Within DFT (PBEsol), cobalt nickel silicide (CoNiSi) (#62) is found to have an elastic Debye temperature of 532.0 K.
Se substituting for O in Hf2O (Pnnm) (1 in 8) was studied in DFT (PBEsol), where its density of states within about 0.4 eV of the Fermi level equals 0.371 states/eV per atom.
intermetallic Ti6HfIn (#38) was studied in DFT (r2SCAN), where its density equals 6.549 g/cm³, its mean distance to the nearest neighbour equals 2.920 Å, its mean distance from In to its 12 nearest neighbours equals 2.979 Å and its mean distance from Hf to its 12 nearest neighbours equals 2.967 Å.
Within SCAN+rVV10, GaAl5N3As3 (P1) is found to have a density of states within about 0.4 eV of the Fermi level of 0.150 states/eV per atom.
Within DFT (PBEsol), the (10-10) surface of BaPd2Ga (P63/mmc) (7.6 Å film) is found to have a theoretical band gap of 0.00 eV.
Within DFT (PBEsol), a neutral Te-site vacancy (V_Te) (7-fold site) in Sc7Ge2Te2 (#44) (cell size N_atoms = 33) is found to have a density of states within about 0.4 eV of the Fermi level of 1.067 states/eV per atom.
Within r2SCAN+rVV10, a nanosheet of nickel chloride (NiCl2) (#186) (number of layers: 3) (remark: doubtful) is found to have a mean electron effective mass of 1.30 electron masses.
A (0 1 0) slab of intermetallic Au2SnBi2 (#11) (thickness t = 6.5 Å) was studied in DFT (PBEsol), where its surface energy equals 0.47 J/m².